With PBEsol ΔSCF on r2SCAN+rVV10 geometries, we obtain for a surface Ti atom (bonded to 5 N, and to S of the adsorbate; level with the adsorbate-free surface's top heavy atom) beside intact adsorbed COS on bare TiN(100) (coverage 0.86 per nm²) (remark: its lab check passed, but had no case like this) a core-level Ti 2p3/2 binding-energy shift (relative to the substrate's own line) of 0.06 eV.

Calculations on the reaction P-O + CH3OH → P-OCH3 + H-O of one molecule with one P-O bond in borophosphosilicate glass (BPSG) with 3 B and 2 P atoms per 14 Si atoms (Si₂₈B₆P₄O₇₅ cell) (at one 1.56 Å bond picked for a low transition state, with the attacked P bonded to 4 O, and the leaving O to 1 P and 1 Si at an angle of 147° to the bond, in the product) with r2SCAN+rVV10 (remark: the glass is a bond-switching model) yield a Bader charge of the attacked P of 3.77 e, a Bader charge of the leaving O of -1.54 e, a Bader charge of the molecule's O of -1.37 e and a Bader charge of the transferred H of 0.71 e.

With rev-vdW-DF2, we obtain for the reaction Ir(MeCp)(chd)* → Ir(chd)* + (MeCp)* on Ir(111) precovered with 5.6 CO per nm² (1.61 nm² cell, chd: 1,3-cyclohexadiene) (remark: this method missed its lab check on clean surfaces' barriers; includes a transfer of charge that depends on the cell, and is probably overstated; DFT didn't follow the whole path) an activation barrier from the adsorbed reactant of 0.81 eV.

With r2SCAN+rVV10, we obtain for monoclinic P21/c HfO₂ with 18.8% cation-site Ho doping and 4.69% of O sites vacant for charge compensation (stress-free, one quasi-random Hf26Ho6O61 cell) (remark: not checked against measurements) a Hill bulk modulus of 185 GPa and a Hill shear modulus of 90 GPa.

With r2SCAN, we obtain for Mo substituting for Al at the Σ5 (310)[001] symmetric tilt grain boundary in θ-CuAl2 (1.1 solute atoms per nm²) (remark: may include another fault beside the boundary) a shortest Mo-Al distance of 2.60 Å, a shortest Mo-Cu distance of 2.73 Å and an expansion normal to the boundary, relative to the clean one of 0.01 Å.

With r2SCAN, we obtain for As_O in bixbyite In₂O₃ (space group Ia3̄) a Bader charge of the As atom (defect charge +7) of 2.79 e.

With LAK on r2SCAN geometries, we obtain for a Ga atom (bonded to 5 O; 3.65 Å from the defect) at an O vacancy holding two H (charge 0; as two H on metals; the missing O was bonded to 3 Ga; nearest metals Ga at 1.8 Å, Ga at 1.9 Å, Ga at 2.0 Å, Ga at 2.8 Å and Ga at 3.2 Å) in Ga₂O₃ in the amorphous phase (remark: such values missed their lab check; a learned potential made the glass; the sign means little, as η is near 1) a quadrupole coupling C_Q of ⁷¹Ga of 18.3 MHz.

With HSE06 ΔSCF on r2SCAN+rVV10 geometries, we obtain for a surface O atom (bonded to Si, and to O of the adsorbate; 2.0 Å below the adsorbate-free surface's top heavy atom) beside adsorbed atomic O on amorphous SiO2 with 4.1 F per nm² (coverage 0.69 per nm²) (remark: its lab check passed, but had no case like this; one small patch, and a learned potential made the glass; the surface is metastable, as it has a lower form; a bond of the surface opens; less sure, as electrons probably drifted into a level that the hole pulls down) a core-level O 1s binding energy (from the vacuum level of the adsorbate-free surface, calibrated to one measured line) of 539.72 eV and a core-level O 1s binding-energy shift (relative to the substrate's own line) of 0.91 eV.